Computed values

Compound  Symmetry  Case  Functional  Remark  Result
Ga3Al5PAs7  Pm, #6  under uniaxial strain of +1.6% in the [001] direction, other dimensions fixed  r²SCAN  -  directional harmonic mean hole mass ⟨1/m_h*⟩⁻¹ 0.225 m_e; energy difference ΔE with respect to the unstrained lattice 2.689 meV atom⁻¹; uniaxial stress (tension positive) 2.428 GPa
Pb3Zn2S5  I4/mmm  -  HSE  -  calculated energy gap 1.19 eV
Cd2HfZrN4  P2/m, #10  lattice fixed to that of Mg2HfZrN4  HSE  doubtful  directional harmonic mean hole mass ⟨1/m_h*⟩⁻¹ 0.544 m_e
MgCa  Pm-3m  -  HSE12+SOC  -  longitudinal sound velocity v_l (polycrystalline) 5.229 km s⁻¹; transverse acoustic velocity v_T in polycrystalline form 3.008 km s⁻¹; Debye characteristic temperature from elastic data 314.2 K